At the GGA-PBE level, the (11-20) surface of GaAlNP (space group R3m) (3.5 Å film) shows an electron affinity χ of 3.44 eV.
At the GGA-PBE level, monoclinic GaAlO<sub>3</sub>(001) (11.1 Å thick film) shows an electron affinity χ of 4.74 eV.
According to HSE06, orthorhombic In<sub>3</sub>PAs<sub>2</sub>(010) (space group Imm2) (12.7 Å thick film) has an electron affinity χ of 3.73 eV.
According to r²SCAN, InSb(110) (9.2 Å thick film) has an electron affinity χ of 3.80 eV. When it is measured, the electron affinity is 4.59 eV (single crystal, (110) face, photoelectric threshold minus gap).